[DFT-r2SCAN] Ba2PtAg (Amm2): imaginary part of the interband dielectric function at 3 eV = 9.1, imaginary part of the interband dielectric function at 5 eV = 3.8